Calculated properties

At the r2SCAN meta-GGA level, Th<sub>2</sub>IrGe<sub>2</sub> (space group C2/m) shows a density of 11.34 g/cm³, an energy above competing phases of 20 meV/atom, a cohesive energy of 6.28 eV/atom and a states at Fermi level of 0.51 per eV per atom.
According to r2SCAN meta-GGA, Zr<sub>3</sub>B<sub>4</sub>C (space group R-3m) has a density of 6.21 g/cm³, an energy above competing phases of 30 meV/atom, a cohesive energy of 7.20 eV/atom and a states at Fermi level of 0.14 per eV per atom.
At the r2SCAN meta-GGA level, Li2PtGa (space group F-43m) shows a density of 8.51 g/cm³, an energy above competing phases of -46 meV/atom, a cohesive energy of 3.61 eV/atom and a states at Fermi level of 0.33 per eV per atom.
According to r2SCAN meta-GGA, Ta2MoH2 (space group I4/mmm) has a density of 13.37 g/cm³, an energy above competing phases of 20 meV/atom, a cohesive energy of 5.41 eV/atom and a states at Fermi level of 0.24 per eV per atom.
At the r2SCAN meta-GGA level, PdBe<sub>4</sub>Zn (space group P6<sub>3</sub>mc) shows a density of 5.93 g/cm³, an energy above competing phases of 9 meV/atom, a cohesive energy of 3.77 eV/atom and a states at Fermi level of 0.14 per eV per atom.
At the r2SCAN+rVV10 level, CdInAlTe<sub>4</sub> (space group I-4) shows a density of 5.40 g/cm³, an energy above competing phases of -3 meV/atom and a cohesive energy of 3.05 eV/atom.
At the r2SCAN meta-GGA level, HfBeC (space group P-6m2) shows a density of 11.02 g/cm³, an energy above competing phases of 107 meV/atom, a cohesive energy of 6.57 eV/atom and a states at Fermi level of 0.05 per eV per atom.
According to r2SCAN meta-GGA, NaCoC<sub>4</sub>O<sub>4</sub> (space group P-43m) has a density of 1.53 g/cm³, an energy above competing phases of 319 meV/atom and a cohesive energy of 5.59 eV/atom.
At the optB86b-vdW level, GeSbTe<sub>3</sub> (space group R3m) shows a density of 6.41 g/cm³, an energy above competing phases of 28 meV/atom and a states at Fermi level of 0.57 per eV per atom.
According to r2SCAN meta-GGA, NaMgGa<sub>4</sub> (space group P-6m2) has a density of 4.74 g/cm³, an energy above competing phases of 13 meV/atom, a cohesive energy of 2.53 eV/atom and a states at Fermi level of 0.25 per eV per atom.
According to r2SCAN meta-GGA, GeCl<sub>2</sub> (space group Pnma) has a density of 2.98 g/cm³, an energy above competing phases of 45 meV/atom and a cohesive energy of 3.03 eV/atom.
According to r2SCAN+D4, BN (space group Immm) has a density of 2.98 g/cm³ and an energy above competing phases of 183 meV/atom. Measurements on BN (c-BN, F-43m) find a density of 3.487 g/cm³ (298 K).
At the r2SCAN+rVV10 level, BaAuSnSb (space group Cmcm) shows a density of 8.17 g/cm³, a cohesive energy of 3.83 eV/atom and a states at Fermi level of 0.369 per eV per atom.
According to r2SCAN meta-GGA, AgGaSiSe4 (space group I-4) has a density of 4.99 g/cm³ and an energy above competing phases of 2 meV/atom. Experimentally, AgGaSiSe4 (orthorhombic) has a density of 5.003 g/cm³ (180 K, calculated from X-ray cell).
According to r2SCAN+D4, YBi2O3Cl3 (space group P21/m) has a density of 6.63 g/cm³ and an energy above competing phases of 3 meV/atom.
At the rVV10 level, Hg<sub>2</sub>O (space group P-1) shows a density of 11.40 g/cm³.